Crystal; Symmetry; Theory; Result
ordered In0.25Ga0.5Al0.25Sb; Pm; DFT (PBEsol); "Voigt–Reuss–Hill shear modulus 27.39 GPa; polycrystalline Young's modulus (Hill) 69.46 GPa; Poisson's ratio from the Hill-averaged bulk and shear moduli 0.268; Vickers hardness HV from an empirical formula 4.136 GPa; longitudinal sound speed in the polycrystalline material 4.043 km/s"
PTaBr8; P2/m; PET-OMat-S+D3(BJ) (machine-learned potential); "Voigt–Reuss–Hill shear modulus 10.10 GPa; polycrystalline Young's modulus (Hill) 25.08 GPa; Poisson's ratio from the Hill-averaged bulk and shear moduli 0.241"